DFT results

DFT (r2SCAN) gives Y2Ni2Ga in Immm a formation enthalpy of -0.55 eV per atom.

DFT (r2SCAN) gives Pd13Ge2 in C2/m a formation enthalpy of -0.20 eV per atom.

r2SCAN+rVV10 predicts that Cs4MgF6 in R-3c has a formation enthalpy of -3.21 eV per atom.

DFT (r2SCAN) gives RbLaF4 in Pnma a formation enthalpy of -4.01 eV per atom.

DFT (r2SCAN) predicts that ScPdGa in Pnma has a formation enthalpy of -0.89 eV per atom.

DFT (r2SCAN) gives HfZrTi2P2 in Pmc21 a formation enthalpy of -1.25 eV per atom.

r2SCAN+rVV10 gives LaTaO4 in Pbcm a formation enthalpy of -3.55 eV per atom.

r2SCAN+D4 gives ordered Hf0.2Ti0.8Se2 in P-3m1 a formation enthalpy of -1.34 eV per atom.

DFT (r2SCAN) predicts that Nb2Co in I4/mcm has a formation enthalpy of -0.09 eV per atom.

DFT (LDA) predicts that Co2Ga3 in P-3m1 has a formation enthalpy of -0.34 eV per atom.

DFT (r2SCAN) gives Ga2GeO5 in Pnnm a formation enthalpy of -1.97 eV per atom.

DFT (r2SCAN) gives LaNiP in P63/mmc a formation enthalpy of -1.26 eV per atom.

r2SCAN+U predicts that Ba3MoO6 in P21/c has a formation enthalpy of -2.76 eV per atom.

DFT (r2SCAN) gives Ga2AlAs3 in I-4m2 a formation enthalpy of -0.51 eV per atom.

r2SCAN+rVV10 predicts that AgGaSnS4 in I-4 has a formation enthalpy of -0.54 eV per atom.

DFT (r2SCAN) gives Sr2Zr7O16 in R-3 a formation enthalpy of -3.69 eV per atom.

r2SCAN+rVV10 gives ordered RuSe0.5S1.5 in P21 a formation enthalpy of -0.67 eV per atom.

DFT (r2SCAN) gives Zr6Ge2O in P4/mnc a formation enthalpy of -0.95 eV per atom.

r2SCAN+U predicts that BaCr2O6 in Cmcm has a formation enthalpy of -2.28 eV per atom.

DFT (r2SCAN) predicts that NiSn in P63/mmc has a formation enthalpy of -0.21 eV per atom. In the lab, NiSn (phase not stated) shows a formation enthalpy of -62.7 kJ/mol (298 K).

r2SCAN+rVV10 gives Ba3Sr3Sb2N2 in P63/mmc a formation enthalpy of -1.14 eV per atom.

r2SCAN+rVV10 gives CdBe2Se3 in Fdd2 a formation enthalpy of -0.82 eV per atom.

r2SCAN+rVV10 predicts that Nd2O2(CO3) in Cmcm has a formation enthalpy of -3.02 eV per atom.

DFT (r2SCAN) gives KNaLaTaO5 in P4/nmm a formation enthalpy of -3.00 eV per atom.

r2SCAN+U gives Mn2Cr3O12 in P21/c a formation enthalpy of -1.72 eV per atom.

PBE0 gives thortveitite (Sc2Si2O7) a formation enthalpy of -3.34 eV per atom.

DFT (r2SCAN) predicts that spinel CuAl5S8 has a formation enthalpy of -1.18 eV per atom.

DFT (r2SCAN) predicts that Zr8O3N2 in C2/m has a formation enthalpy of -1.93 eV per atom.

DFT (r2SCAN) gives Ag4HgGe2S7 in Cc a formation enthalpy of -0.30 eV per atom.

r2SCAN+rVV10 gives CsErSe2 in R-3m a formation enthalpy of -2.02 eV per atom.

DFT (r2SCAN) gives Dy4AsS3 in Pm-3m a formation enthalpy of -2.19 eV per atom.

DFT (r2SCAN) gives CsTi3Bi5 in P6/mmm a formation enthalpy of -0.39 eV per atom.